Calculated properties

With r²SCAN, we obtain for LaPd₂Ge₂ [I4/mmm, tetragonal] a mean atomic volume of 19.5 Å³ per atom.
With PBEsol, we obtain for half-Heusler MgCuBi a ρ of 7.749 g cm⁻³, an average nearest-neighbor distance of 2.744 angstrom, an a of 6.337 angstrom and a ⟨dNN⟩ (Cu site, 8-fold coordination) of 2.744 angstrom. In experiments on MgCuBi (F-43m), a = 6.269 Å (cubic).
Calculations on InI [P63/mmc] with LDA (remark: doubtful: the gap is so narrow that the bands may be crossed or inverted) yield a computed band gap of 0.06 eV.
Calculations on rock-salt muriate of potash with PBEsol yield a speed of sound (longitudinal, polycrystalline) of 3.991 km s⁻¹, an aggregate shear-wave velocity VS of 2.225 km s⁻¹ and a Debye temperature (elastic) of 237.0 K. Experiment gives it a longitudinal speed of sound of 3.88 km/s (298 K), a transverse speed of sound of 2.183 km/s (rock salt, single crystal, 297 K, Hill average of single-crystal elastic constants, resonance) and a Debye temperature of 230 K (low-temperature value).